Calculated properties

1. tetragonal P42/nmc ZrO₂ with Tm substituting 18.8% of the cation sites and charge-compensating vacancies on 4.69% of the O sites, cell and ions relaxed to zero stress, single Zr₂₆Tm₆O₆₁ SQS cell: r2SCAN+rVV10 (remark: nearer to cubic than to tetragonal) mean net Bader charge of Tm 2.23 e, mean net Bader charge of Zr 2.69 e, mean net Bader charge of O -1.36 e
2. Si–C bond-breaking reaction of Si(CH₂SiH₃)₂(OH)-CH₂SiH₃ (a cluster modeling SiC or SiCO) with HF₂⁻ in water, associative attack at 1 molar etchant, with 3 more water molecules included explicitly: ωB97M-V/C-PCM//B3LYP-D4 (remark: this method missed its lab check) reactant-complex free energy at 25 °C, referenced to the free reactants 23.2 kJ/mol, Gibbs energy of activation Δ‡G for TS1 measured from the isolated reactants (formation of the Si-F bond, 25 °C) 80.2 kJ/mol, Gibbs free energy of the intermediate (adduct) relative to the separated reactants at 25 °C 61.5 kJ/mol, free energy of the second transition state (Si–C bond breaking and hydrogen transfer) relative to the isolated reactants at 25 °C 148.7 kJ/mol, G_rel of the product complex (25 °C, reference: infinitely separated reactants) -70.9 kJ/mol
3. low-density a-InGaZnO₄ model with ρ = 5.24 g·cm⁻³, O atom (bonded to 1 In, 1 Ga and 1 Zn; 3.65 Å from the defect) at an O vacancy (charge 0; the missing O was bonded to 2 In and 2 Zn; nearest metals In at 2.1 Å, In at 2.1 Å, Zn at 2.5 Å, Zn at 2.6 Å and Ga at 3.7 Å): r2SCAN meta-GGA (remark: not checked against measurements; a learned potential made the glass; includes a lasting rearrangement of the glass; with the core hole its sign may differ) ΔE_B(O 1s, initial state) with respect to the pristine-film O average 0.47 eV, defect-induced initial-state shift in the O 1s binding energy of the same atom -0.17 eV
4. SiCl₄* dissociation to SiCl₃* + Cl* at the (0001) surface of cobalt: rev-vdW-DF2 (remark: this method missed its lab check; DFT didn't follow the whole path) activation energy from the adsorbed reactant 0.44 eV, apparent activation energy relative to the gas-phase reactant 0.01 eV
5. tungsten nitride (WN) (Pm-3m), Au-on-N substitution: PBEsol on r2SCAN geometries (remark: not checked against measurements) dissolution energy of Au with bulk Au and N₂ as reference states 5.43 eV
6. Pt(001)/P4mm-PbTiO₃(001)/Pt(001) junction in short circuit, 17 cation layers, TiO₂-terminated, -2% biaxial strain, fcc Pt strained to match the film, abrupt interfaces, single domain: r2SCAN+rVV10 (remark: not checked against measurements) electric field in the film perpendicular to the interfaces (positive in the polarisation direction) 0.6 MV/cm
7. monoclinic HfO₂, Ti-on-Hf substitution, charge -1, spin 1/2, about C1 symmetry, nucleus: Ti with 7 O at 2.03 to 2.32 Å, part of the defect and with the most spin: HSE06 hybrid DFT net unpaired spin inside the atomic Voronoi polyhedron 0.905 electrons, s-orbital spin population in the atom's PAW sphere 0.005 electrons, local p-channel spin population (PAW-sphere projection) 0.006 electrons, integrated d spin density inside the atomic PAW sphere 0.873 electrons
8. atomic F adsorbed on α-cristobalite SiO2(101) with 4.9 NH2 per nm², coverage 0.61 per nm²: ωB97M-V//r2SCAN+rVV10 (remark: not checked against measurements; the surface is metastable, as it has a lower form; at best metastable, as a reacted form is lower in r2SCAN+rVV10) ΔE_ads (negative means binding) -1.41 eV, E_ads (vs. ½ F₂) -0.59 eV
9. rutile-type TiO₂ with 1 Al on the Ti sublattice and 1 F on the O sublattice per 8-formula-unit cell, pseudomorphic (101) film on SnO₂, lowest-energy arrangement identified, space group P1, parent rutile axes, single-domain constant-strain response at 0 K: r2SCAN+rVV10 with PBEsol's Born charges and ε∞ (remark: this method missed its lab check; for one orientation of the dopants; the cell is polar, so this may be a frozen ferroelectric's response; r2SCAN+rVV10 missed a lab check of how strain shifts anatase's soft mode; undoped rutile TiO2 comes out much too soft) induced out-of-plane polarisation at a field of 1 MV/cm, in the softer sense 8.67 μC/cm², electrostatic energy density stored at 1 MV/cm in the dielectrically softer direction along the film normal 4.44 J/cm³
10. titanium silicide (TiSi₂) (Cmcm): PBEsol + defect scattering theory (remark: not checked against measurements; this defect holds the excess only below a site fraction of about 8e-04 at 400 °C) vacancy resistivity per at.% of Ti in excess of stoichiometry, dilute limit, for vacant 4c Si Wyckoff sites with closest neighbor Si at 2.38 Å 116 μΩ cm
11. H-passivated Si(111) with a single H on every outermost Si atom, reaction Si-H* + GaMe3 → Si-GaMe2* + CH4 (ligand exchange on a hydrogen-ended surface), periodic cell with a 1.15 nm² cross section: r2SCAN+rVV10 (remark: its k-points omit Γ, so the gap may be too wide) slab HOMO energy vs. vacuum before reaction -5.05 eV, E_LUMO of the slab vs. vacuum (before the step) -3.62 eV, highest occupied orbital energy E_HOMO of the reacted slab (vacuum level at zero, any gaseous product desorbed) -4.81 eV
12. gas-phase dissociation AlCl(OtBu) → Al(OtBu) + Cl: r2SCAN-D4//ωB97X-D3(BJ) (remark: not checked against measurements) bond dissociation energy D_0 3.29 eV